pristine Ru(0001) compared to a-HfO$_2$ with a surface OH density of 6.7 per nm², initial uptake of HfCl4 after the inhibitor (dimethylamino)trimethylsilane (100 Pa; a layer with a one-molecule gap in each cell wherever it stays), under 10 Pa of precursor
functional: transition-state theory on optB88-vdW//r2SCAN+rVV10 (no better than guessing on published processes)
remark: r2SCAN+rVV10 missed its lab check on sticking probabilities; first steps on ideal surfaces, not a film's selectivity; one patch of a glass that a learned potential made; this approach missed its lab check on selectivity; uptake on HfO2 may be too high; uptake on Ru(0001) may be too high
lg of the substrate-to-substrate uptake rate ratio, Ru(0001) divided by HfO$_2$, T = 150 °C: 0.0
lg of the substrate-to-substrate uptake rate ratio, Ru(0001) divided by HfO$_2$, T = 250 °C: 0.0